Calculated properties

WSe2, Se primary knock-on atom (PKA), polytype 2H, knock-on atom with 3 bonds to W, 150-atom box at 0 K, r2SCAN+rVV10 cell parameters, knock-on direction roughly 3° from [000-1] and 128° away from heading toward a bonded neighbor, W atom 4.9 Å ahead lying 0.2 Å off the launch axis, initial kinetic energy 46.9 eV, one simulation by r²SCAN molecular dynamics -> kinetic energy of the struck atom (at 61.81 fs) 3.72 eV, kinetic energy of the struck atom (at 91.16 fs) 2.93 eV, kinetic energy of the struck atom (at 137.36 fs) 1.79 eV, kinetic energy of the struck atom (at 205.96 fs) 3.23 eV, kinetic energy of the struck atom (at 310.37 fs) 0.98 eV, kinetic energy of the struck atom (at 465.27 fs) 0.40 eV
BN, N primary knock-on atom (PKA), h-BN structure, bonded to 3 B, 192-atom cell, 0 K, r2SCAN+rVV10 lattice parameters, PKA direction [1 -0.27 -0.73 -0.74] in four-index notation, 64° off-bond, 0.7 Å impact parameter on the B atom 4.0 Å ahead, individual trajectory, recoil energy 29.7 eV by r²SCAN molecular dynamics -> kinetic energy of the struck atom (at 26.34 fs) 1.50 eV, kinetic energy of the struck atom (at 40.08 fs) 2.01 eV, kinetic energy of the struck atom (at 58.44 fs) 0.37 eV, kinetic energy of the struck atom (at 87.14 fs) 0.05 eV, kinetic energy of the struck atom (at 130.48 fs) 0.02 eV, kinetic energy of the struck atom (at 195.22 fs) 0.13 eV
AlF3, F primary knock-on atom (PKA), α-AlF3 structure, PKA bonded to 2 Al, 176-atom cell, T = 0 K, PKA direction [-0.81 -0.19 1 0.1], 79° off the closest bond direction, path passing 0.8 Å from the F atom 3.3 Å downstream, one run with E_PKA = 35.7 eV by r²SCAN molecular dynamics -> kinetic energy of the struck atom (at 2.95 fs) 34.52 eV, kinetic energy of the struck atom (at 4.14 fs) 33.46 eV, kinetic energy of the struck atom (at 5.94 fs) 31.21 eV, kinetic energy of the struck atom (at 9.07 fs) 25.95 eV, kinetic energy of the struck atom (at 13.95 fs) 13.46 eV, kinetic energy of the struck atom (at 20.49 fs) 1.51 eV